Simulation summary

According to GGA-PBEsol, the (110) surface of Be2MnCo (Fm-3m) (3.7 Å film) has a mean distance to the closest neighbouring atom of 2.223 Å, a distance between the top and bottom atomic planes of the slab of 2.121 Å and a minimum distance between any two atoms of 2.171 Å.